First-principles data

| Formula | Space group | System | Functional | Remark | Result |
|---|---|---|---|---|---|
| orthorhombic Zr2O(1 1 0) surface | Pnnm, #58 | 11.4 Å film | hybrid DFT (HSE06) | - | work function 3.3 eV |
| hexagonal CaPtAs | P-6m2, #187 | neutral platinum antisite on the arsenic site (Pt_As), 24-atom cell | rMS-RPBEl | - | density of states within about 0.4 eV of the Fermi level 0.485 states/eV per atom |
| cubic LiTiIrSn | F-43m, #216 | - | WC | - | median energy of the optical transitions 2.975 eV |
| tetragonal ZrBi(1 0 0) surface | P4/nmm, #129 | 11.9 Å film | rMS-RPBEl | - | work function 3.8 eV |
| MgLa2Ga2 | - | (100)-oriented film, about 8 Å thick (on the ordered crystal's own axes) | DFT-LDA | - | density of states within about 0.2 eV of the Fermi level 1.156 states/eV per atom |
| monoclinic SbS2 | C2/m, #12 | bismuth dopant on an antimony site (Bi_Sb) (site 2 of 2), 1 in 12 | GW (G₀W₀@r2SCAN) | - | calculated widest gap near the Fermi level 1.622 eV; calculated gap between filled and empty levels 1.622 eV |
| tetragonal Sc4AsTe3 | I4/mmm, #139 | iodine dopant on a tellurium site (I_Te) (site 1 of 2), 1 in 12 | DFT-LDA | - | density of states within about 0.4 eV of the Fermi level 0.682 states/eV per atom |
| orthorhombic Ni4Al(0 0 1) surface | Imma, #74 | 11.9 Å film | EAM (force field) | - | surface energy 1.8 J/m2 |
| In6Ga2Bi | C2/m | (010) surface, 7.0 Å film | DFT (PBEsol) | - | mean distance to the nearest neighbour 3.043 Å; distance between the film's outermost nuclei 4.979 Å; shortest distance between two atoms 2.888 Å |
| triclinic IrIn6Se2S | P1, #1 | - | DFT (r2SCAN) | - | formation energy -0.4 eV/atom |
| tetragonal ordered YTe0.5Se0.5 | P4mm, #99 | chlorine dopant on a tellurium site (Cl_Te), 1 in 8 | hybrid DFT (HSE06) | - | density of states within about 0.4 eV of the Fermi level 0.384 states/eV per atom |
| trigonal hafnium ditelluride (HfTe2) | P-3m1, #164 | under -2.4% of biaxial strain in the (0001) plane | optB88-vdW | doubtful | density of states within about 0.4 eV of the Fermi level 0.260 states/eV per atom |